DFT results

single Ir adatom at an Ti-substituted B-type step of Ir(111), with every second edge atom replaced by Ti by r2SCAN+rVV10 (remark: this method missed its lab check on barriers; the adatom is metastable, as it's lower once it enters or rearranges the surface; the added element's arrangement is assumed) → diffusion barrier for hops on the terrace above the step 0.387 eV, activation energy for adatom hopping along the foot of the step 0.885 eV, hopping barrier for interlayer transport down the step, measured from the upper-edge site 0.638 eV, additional step-edge barrier for hopping down, taken as descent saddle energy minus terrace saddle energy -0.226 eV
one adsorbed Cu atom at an A-type step (square microfacet) of Cu(111) with an alternating Cu–Ge step edge by r2SCAN+rVV10 (remark: this method missed its lab check on barriers; the added element's arrangement is assumed) → diffusion barrier for hops on the terrace above the step 0.093 eV, activation energy for adatom hopping along the foot of the step 0.352 eV, hopping barrier for interlayer transport down the step, measured from the upper-edge site 0.426 eV, additional step-edge barrier for hopping down, taken as descent saddle energy minus terrace saddle energy 0.553 eV, interlayer diffusion barrier by the exchange (push-out) mechanism, from the upper step edge 0.162 eV, saddle-point energy for step descent by exchange relative to the terrace-diffusion saddle point 0.288 eV